First-principles data

DFT (PBEsol) gives Nb₂IrCo₅ intermetallic (Amm2, #38) a computed electronic band gap of 0.00 eV.
r2SCAN+D3(BJ) gives the tin oxide SnO₂ (P6₂22, #180) a computed electronic band gap of 2.65 eV. In experiments on SnO2 (rutile, P42/mnm), the band gap is 3.6 eV (single crystal).
rev-vdW-DF2 gives MoWTe4 (C2/m) (+2.4% uniaxial strain along [010]) an a of 28.67 Å, a lattice constant b of 3.621 Å, a c of 6.094 Å, a volumetric mass density of 8.491 g/cm³, an average nearest-neighbour interatomic distance of 2.728 Å and a shortest W–X distance (X in the first shell) of 2.728 Å.
DFT (PBE) gives C1 Si1 Sn1 (P3m1, #156) a DOS near EF (about ±0.4 eV) of 0.277 states/eV per atom.
DFT (LDA) gives the gold strontium tin oxide Au₂SrSnO₄ (P-3m1, #164) (+3.6% biaxial (10-10) strain at constant perpendicular cell length) an average nearest-neighbour interatomic distance of 2.073 Å, a shortest Sr–X distance (X in the first shell) of 2.464 Å and a longest center-to-vertex distance in the Sr coordination polyhedron of 2.476 Å.
DFT (PBE) gives LaNdCuO4 (I4mm) a DOS near EF (about ±0.2 eV) of 0.806 states/eV per atom, a DOS spin polarization near EF of 89.53 % and a largest single-site spin moment (m_max) of 2.670 μB.
DFT (PBE) predicts that double perovskite Sr₂AlTaO₆ (Fm-3m, #225) has a direction-averaged optical dielectric constant of 4.340 and a frequency of the lowest Γ-point optical mode (negative values denote imaginary frequencies) of -37.81 cm⁻¹.
SevenNet-l3i5 (machine-learned potential) predicts that Sr3NbTi2O9 (P4/mmm) has a volume per atom of 12.8 Å³ per atom.